First-principles data

1. Ru(0001) (bare) versus SiOCH, represented by methylated amorphous SiO2 with 2.8 Si–CH3 and 1.4 OH per nm², initial uptake of tricarbonyl(2,3-dimethylbutadiene)ruthenium after the inhibitor 3-hexyne (100 Pa; a full layer wherever it stays), precursor supplied at 10 Pa: transition-state theory on optB88-vdW//r2SCAN+rVV10 (no better than guessing on published processes) (remark: r2SCAN+rVV10 missed its lab check on sticking probabilities; first steps on ideal surfaces, not a film's selectivity; one patch of a glass that a learned potential made; the limits are for a further step that takes 1 s or no time; the slab may have a lower form; this approach missed its lab check on selectivity; uptake on Ru(0001) is rough; uptake on SiOCH may be too low) lower limit of log10 of the uptake-rate ratio Ru(0001)/SiOCH at 250 °C -9.9, lower limit of log10 of the uptake-rate ratio Ru(0001)/SiOCH at 350 °C -8.3, upper limit of the common logarithm of the uptake rate on Ru(0001) divided by that on SiOCH, 250 °C -8.0, upper limit of the common logarithm of the uptake rate on Ru(0001) divided by that on SiOCH, 350 °C -5.8